Simulation summary

At the r2SCAN level, Ta₃VO₈ [Cm] shows a shear modulus of 60 GPa and a Young's modulus of 159 GPa.

At the HSE06 level, Na₂BeSnS₄ [I-4] shows a highest zone-centre vibrational wavenumber from HSE06, excluding the LO shift of 520 cm-1, a Raman scattering efficiency of the strongest peak above 50 cm⁻¹ (HSE06) of 1042.6 10⁻⁹ per cm and steradian, a total Raman scattering efficiency above 50 cm⁻¹ (HSE06, LO modes excluded) of 2047.1 10⁻⁹ per cm and steradian, a strongest-peak-to-total Raman area ratio A_peak/A_total (HSE06) of 51 % and a position of the strongest Raman peak (HSE06) of 360 cm-1.

According to r2SCAN, ThO2 [Fm-3m] has a total magnetic moment per atom of 0.0 μ_B/atom.

At the r2SCAN level, YPdZn [Pnma] shows a total magnetic moment per atom of 0.0 μ_B/atom.